{"compound": "SnTiCa₂O₆", "space_group": "No. 123", "system": "at 12 GPa", "method": "PBE", "remark": "doubtful", "m_e* [m_0]": 0.63}
{"compound": "spinel Rh₂MgO₄", "space_group": "No. 227", "system": "+2% biaxial strain in the (111) plane", "method": "PBEsol", "remark": "doubtful", "hole eff. mass (directional harmonic avg.) [m_0]": 4.787, "ΔE vs. the undeformed cell [meV atom⁻¹]": 6.664}
{"compound": "ordered Hf₀.₂₅Zr₀.₅Ti₀.₂₅Si", "space_group": "No. 6", "method": "WC", "remark": "doubtful: it includes the strain energy of another functional's geometry", "enthalpy of formation [eV atom⁻¹]": -0.90}
{"compound": "ordered W₀.₅Mo₀.₅S₀.₅Se₁.₅", "space_group": "No. 156", "method": "PBE", "remark": "doubtful: it includes the strain energy of another functional's geometry", "enthalpy of formation [eV atom⁻¹]": -0.66}
{"compound": "NiYC₂", "space_group": "No. 38", "system": "-3% biaxial strain in the (001) plane", "method": "r²SCAN", "density of states N(E) averaged over approximately E_F ± 0.2 eV [states/eV per atom]": 0.325, "average Fermi velocity [10⁵ m/s]": 3.554, "ΔE vs. the undeformed cell [meV atom⁻¹]": 21.77, "avg. in-plane stress (+ = tension) [GPa]": -9.942}
{"compound": "Mo₅ZrN₆", "space_group": "No. 12", "system": "+0.8% biaxial strain in the (001) plane", "method": "PBEsol", "volume per atom [Å3/atom]": 10.3}
{"compound": "CaPbHf2O6", "space_group": "Pmm2", "method": "LAK", "m_e* [m_0]": 0.86}
{"compound": "rock salt TaC", "system": "+1.5% biaxial strain in the (110) plane", "experiment": "unstrained TaC (cubic, Fm-3m): density = 14.65 g/cm³ (single crystal, 298 K)", "method": "PBEsol", "mass density [g/cm3]": 14.36, "nearest-neighbor distance averaged over all atoms [Å]": 2.226, "shortest Ta–neighbor distance in the first coordination shell [Å]": 2.226, "longest center-to-vertex distance in the Ta coordination polyhedron [Å]": 2.253, "out-of-plane strain ε_⊥ for the (110) orientation [%]": -1.008}
{"compound": "TaW3O8", "space_group": "Pmmm", "system": "-0.75% biaxial strain in the (100) plane", "method": "PBEsol", "volume per atom [Å3/atom]": 11.0}
{"compound": "ordered In₀.₇₅Ga₀.₂₅H₃", "space_group": "No. 166", "method": "SCAN", "remark": "doubtful: it includes the strain energy of another functional's geometry", "enthalpy of formation [eV atom⁻¹]": 0.28}
{"compound": "Na3Cr2CoO6", "space_group": "C2/m", "method": "PBE+U", "largest atomic spin magnetic moment [μ_B]": 2.920}
{"compound": "ordered ZnS₀.₅Te₀.₅", "space_group": "No. 8", "method": "PBEsol", "m_e* [m_0]": 0.12}
{"compound": "PtSi", "space_group": "No. 62", "system": "on the lattice of NiSi", "method": "r²SCAN", "density of states N(E) averaged over approximately E_F ± 0.2 eV [states/eV per atom]": 0.183}
{"compound": "WFe₂", "space_group": "No. 194", "system": "+3.6% shear strain between [0001] and [1-100]", "method": "PBEsol", "remark": "doubtful", "computed band gap E_g [eV]": 0.00}
{"compound": "InCo₂Sb", "space_group": "No. 4", "system": "-1.5% uniaxial strain along [001]", "method": "PET-MAD-S 1.6 (machine-learned potential)", "volume per atom [Å3/atom]": 15.2}
{"compound": "ordered W₀.₅Mo₀.₅Se₂", "space_group": "No. 187", "system": "-0.8% biaxial strain in the (0001) plane", "method": "GFN1-xTB (tight binding)", "remark": "doubtful: it relaxed to a cell whose proportions differ from the given one's by over 8%", "volume per atom [Å3/atom]": 19.1}